Pnma Rh2Si(010) with one adsorbed N atom per cell (80 Å² surface cell) was studied in PBEsol + Boltzmann transport (remark: the same calculation in r2SCAN missed its lab check on pure metals; a wider cell would probably scatter more), where its 1 - p (0 for a specular surface) equals 0.646, its current-direction-averaged slope of film resistivity versus inverse thickness per surface, thick-film limit equals 14.68 μΩ cm nm, its thickness-normalized surface resistivity contribution, Δρ·t per surface, thick film, [100] current direction equals 19.62 μΩ cm nm, its thickness-normalized surface resistivity contribution, Δρ·t per surface, thick film, [001] current direction equals 9.75 μΩ cm nm, its cross section for diffuse scattering per defect equals 17.1 Å² and its ρt (defective) − ρt (clean), scaled to an areal defect density of 1 nm⁻² equals 3.88 μΩ cm nm.
Al adatom on fcc Rh(100), one per surface cell (116 Å² surface cell) was studied in LAK + Boltzmann transport (remark: the same calculation in r2SCAN missed its lab check), where its 1 - p (0 for a specular surface) equals 0.508, its (ρ − ρ$_{bulk}$)·d per surface of a thick film equals 3.35 μΩ cm nm, its cross section for diffuse scattering per defect equals 7.9 Å² and its ρt (defective) − ρt (clean), scaled to an areal defect density of 1 nm⁻² equals 0.52 μΩ cm nm.
hcp Ru(0001) under a thin melt-quenched Ta layer (layer of 26 atoms per nm², mean of 2 samples, 101 Å² surface cell) was studied in LAK + Boltzmann transport (remark: the same calculation in r2SCAN missed its lab check; a learned potential made the layer; so thin a layer can crystallize, which makes the result depend on the cell), where its 1 - p (0 for a specular surface) equals 0.635 and its (ρ − ρ$_{bulk}$)·d per surface of a thick film equals 4.55 μΩ cm nm.
Within LAK + Boltzmann transport, clean Al-terminated Ru$_2$Al$_3$(001) surface (Os$_2$Al$_3$-type structure) (cut with its top layer 1.26 Å above the next (Ru) layer, primitive surface cell) (remark: the same calculation in r2SCAN missed its lab check on pure metals) is found to have a 1 - p (0 for a specular surface) of 0.003, a (ρ − ρ$_{bulk}$)·d per surface of a thick film of 0.05 μΩ cm nm, a fraction of drift momentum lost in electron scattering, 1 - p, before relaxation (0 if specular) of 0.002 and a Δρ·d per surface, thick-film limit, p = 0 of 17.52 μΩ cm nm.
carbon adsorption system on bcc molybdenum (211) with one adsorbed atom per cell (146 Å² surface cell) was studied in LAK + Boltzmann transport (remark: the same calculation in r2SCAN missed its lab check), where its 1 - p (0 for a specular surface) equals 0.603, its current-direction-averaged slope of film resistivity versus inverse thickness per surface, thick-film limit equals 7.15 μΩ cm nm, its thickness-normalized surface resistivity contribution, Δρ·t per surface, thick film, [1-1-1] current direction equals 6.26 μΩ cm nm, its thickness-normalized surface resistivity contribution, Δρ·t per surface, thick film, [01-1] current direction equals 8.03 μΩ cm nm, its cross section for diffuse scattering per defect equals 34.7 Å² and its ρt (defective) − ρt (clean), scaled to an areal defect density of 1 nm⁻² equals 4.12 μΩ cm nm.
Si-terminated fluorite NiSi2(111) with one adsorbed O atom per cell (cut with its top layer 0.78 Å above the next (Ni) layer, 151 Å² surface cell) was studied in PBEsol + Boltzmann transport (remark: the same calculation in r2SCAN missed its lab check on pure metals), where its 1 - p (0 for a specular surface) equals 0.524, its (ρ − ρ$_{bulk}$)·d per surface of a thick film equals 14.83 μΩ cm nm, its cross section for diffuse scattering per defect equals 3.9 Å² and its ρt (defective) − ρt (clean), scaled to an areal defect density of 1 nm⁻² equals 1.10 μΩ cm nm.
Al-terminated θ-CuAl2(001) with one adsorbed Cl atom per cell (144 Å² surface cell) was studied in PBEsol + Boltzmann transport (remark: the same calculation in r2SCAN missed its lab check on pure metals), where its 1 - p (0 for a specular surface) equals 0.266, its (ρ − ρ$_{bulk}$)·d per surface of a thick film equals 5.04 μΩ cm nm, its cross section for diffuse scattering per defect equals 13.4 Å² and its ρt (defective) − ρt (clean), scaled to an areal defect density of 1 nm⁻² equals 2.55 μΩ cm nm.
C54 TiSi2(001) with a flat, clean surface (primitive surface cell, with a the shortest axis and c the longest) was studied in LAK + Boltzmann transport (remark: the same calculation in r2SCAN missed its lab check on pure metals; the bare face reconstructs in a wider cell), where its 1 - p (0 for a specular surface) equals 0.090, its current-direction-averaged slope of film resistivity versus inverse thickness per surface, thick-film limit equals 1.48 μΩ cm nm, its thickness-normalized surface resistivity contribution, Δρ·t per surface, thick film, [100] current direction equals 1.03 μΩ cm nm, its thickness-normalized surface resistivity contribution, Δρ·t per surface, thick film, [010] current direction equals 1.93 μΩ cm nm, its fraction of drift momentum lost in electron scattering, 1 - p, before relaxation (0 if specular) equals 0.079 and its Δρ·d per surface, thick-film limit, p = 0 equals 16.36 μΩ cm nm.